{"formula": "freestanding GeO2 thin film with (001) surfaces and 6 cation layers derived from the orthorhombic α-PbO2-type structure (Pbcn)", "case": "indexed on a 4.3 × 5.3 × 4.8 Å cell, 2×1 cell, with 2 HF taken up on each face per 46 Å² cell", "xc": "r2SCAN+rVV10", "remark": "not checked against measurements", "σ_surf along the 8.61 Å cell vector (tension-positive convention) [N/m]": 1.12, "surface stress σs perpendicular to the 8.61 Å cell vector (negative if compressive) [N/m]": 2.24, "surface shear stress magnitude along the 8.61 Å cell vector [N/m]": 0.00}